Calculated properties

With r2SCAN, we obtain for tetragonal VCuSb in I4/mmm an interband contribution to ε2 at 3 eV of 16 and an interband contribution to ε2 at 5 eV of 12.
With r2SCAN, we obtain for ScIn2 in Pnma an interband contribution to ε2 at 3 eV of 15 and an interband contribution to ε2 at 5 eV of 7.8.
Calculations on tetragonal Ni5ZnGa2 in I4/mmm with r2SCAN yield an interband contribution to ε2 at 0.5 eV of 65, an interband contribution to ε2 at 0.75 eV of 39, an interband contribution to ε2 at 1 eV of 30, an interband contribution to ε2 at 1.25 eV of 21, an interband contribution to ε2 at 1.5 eV of 21 and an interband contribution to ε2 at 2 eV of 15.
With r2SCAN, we obtain for CsCl-type TbTl an interband contribution to ε2 at 3 eV of 10 and an interband contribution to ε2 at 5 eV of 8.9.
Calculations on trigonal Sr3CaAl8 in P3m1 with r2SCAN yield an interband contribution to ε2 at 0.5 eV of 95, an interband contribution to ε2 at 0.75 eV of 57, an interband contribution to ε2 at 1 eV of 35, an interband contribution to ε2 at 1.25 eV of 26, an interband contribution to ε2 at 1.5 eV of 19 and an interband contribution to ε2 at 2 eV of 15.
With r²SCAN+rVV10, we obtain for trigonal AgSb2 in P-3m1 an interband contribution to ε2 at 0.5 eV of 20, an interband contribution to ε2 at 0.75 eV of 37, an interband contribution to ε2 at 1 eV of 25, an interband contribution to ε2 at 1.25 eV of 36, an interband contribution to ε2 at 1.5 eV of 40 and an interband contribution to ε2 at 2 eV of 44.
Calculations on tetragonal La2MgIr3Sb4 in P-4m2 with r2SCAN yield an interband contribution to ε2 at 3 eV of 12 and an interband contribution to ε2 at 5 eV of 8.2.
With r2SCAN, we obtain for CaMgAgGa in F-43m an interband contribution to ε2 at 0.5 eV of 8.1, an interband contribution to ε2 at 0.75 eV of 52, an interband contribution to ε2 at 1 eV of 51, an interband contribution to ε2 at 1.25 eV of 37, an interband contribution to ε2 at 1.5 eV of 27 and an interband contribution to ε2 at 2 eV of 14.
With r2SCAN, we obtain for Ba3Pd7Sn2 in R-3m an interband contribution to ε2 at 3 eV of 11 and an interband contribution to ε2 at 5 eV of 6.4.
With r2SCAN, we obtain for orthorhombic Ni3Cu3Al2 in Pmmm an interband contribution to ε2 at 3 eV of 11 and an interband contribution to ε2 at 5 eV of 7.2.
With r2SCAN, we obtain for Sc6AsTe3Se2 in C2/m an interband contribution to ε2 at 0.5 eV of 42, an interband contribution to ε2 at 0.75 eV of 12, an interband contribution to ε2 at 1 eV of 7.1, an interband contribution to ε2 at 1.25 eV of 13, an interband contribution to ε2 at 1.5 eV of 14 and an interband contribution to ε2 at 2 eV of 5.5.
Calculations on monoclinic Y3Ga4Al7 in C2/m with r2SCAN yield an interband contribution to ε2 at 0.5 eV of 95, an interband contribution to ε2 at 0.75 eV of 71, an interband contribution to ε2 at 1 eV of 56, an interband contribution to ε2 at 1.25 eV of 48, an interband contribution to ε2 at 1.5 eV of 40 and an interband contribution to ε2 at 2 eV of 32.
Calculations on orthorhombic Sc5Ru6Sn in Cmmm with r2SCAN yield an interband contribution to ε2 at 0.5 eV of 90, an interband contribution to ε2 at 0.75 eV of 38, an interband contribution to ε2 at 1 eV of 16, an interband contribution to ε2 at 1.25 eV of 9.1, an interband contribution to ε2 at 1.5 eV of 7.7 and an interband contribution to ε2 at 2 eV of 10.
With r²SCAN+rVV10, we obtain for monoclinic TiTaSe4 in C2/m an interband contribution to ε2 at 3 eV of 4.7 and an interband contribution to ε2 at 5 eV of 8.7.
With r2SCAN, we obtain for trigonal SrIn6Sn2 in P-3m1 an interband contribution to ε2 at 0.5 eV of 147, an interband contribution to ε2 at 0.75 eV of 95, an interband contribution to ε2 at 1 eV of 72, an interband contribution to ε2 at 1.25 eV of 61, an interband contribution to ε2 at 1.5 eV of 52 and an interband contribution to ε2 at 2 eV of 26.
With r2SCAN, we obtain for orthorhombic SrAg3Al in Cmcm an interband contribution to ε2 at 3 eV of 5.7 and an interband contribution to ε2 at 5 eV of 3.8.
With r2SCAN, we obtain for orthorhombic LaAg6Sn6 in Immm an interband contribution to ε2 at 0.5 eV of 104, an interband contribution to ε2 at 0.75 eV of 60, an interband contribution to ε2 at 1 eV of 40, an interband contribution to ε2 at 1.25 eV of 37, an interband contribution to ε2 at 1.5 eV of 34 and an interband contribution to ε2 at 2 eV of 23.
Calculations on Sr2MgPd3Al4 in P-4m2 with r2SCAN yield an interband contribution to ε2 at 0.5 eV of 76, an interband contribution to ε2 at 0.75 eV of 42, an interband contribution to ε2 at 1 eV of 36, an interband contribution to ε2 at 1.25 eV of 22, an interband contribution to ε2 at 1.5 eV of 16 and an interband contribution to ε2 at 2 eV of 7.6.
With r2SCAN, we obtain for cubic Hf6AuGa in Pm-3 an interband contribution to ε2 at 3 eV of 11 and an interband contribution to ε2 at 5 eV of 7.8.
With r2SCAN, we obtain for tetragonal CaIn in I4/mmm an interband contribution to ε2 at 0.5 eV of 35, an interband contribution to ε2 at 0.75 eV of 42, an interband contribution to ε2 at 1 eV of 61, an interband contribution to ε2 at 1.25 eV of 29, an interband contribution to ε2 at 1.5 eV of 19 and an interband contribution to ε2 at 2 eV of 15.
With r2SCAN, we obtain for tetragonal ScTiRh2 in P4/mmm an interband contribution to ε2 at 0.5 eV of 39, an interband contribution to ε2 at 0.75 eV of 33, an interband contribution to ε2 at 1 eV of 30, an interband contribution to ε2 at 1.25 eV of 29, an interband contribution to ε2 at 1.5 eV of 21 and an interband contribution to ε2 at 2 eV of 14.
With r2SCAN, we obtain for Pd8CuSi2 in Immm an interband contribution to ε2 at 3 eV of 11 and an interband contribution to ε2 at 5 eV of 5.0.
With r²SCAN+rVV10, we obtain for hexagonal BaTaSe3 in P63/mmc an interband contribution to ε2 at 3 eV of 6.1 and an interband contribution to ε2 at 5 eV of 8.1.
Calculations on CaCo4Si6 in I-42m with r2SCAN yield an interband contribution to ε2 at 3 eV of 20 and an interband contribution to ε2 at 5 eV of 12.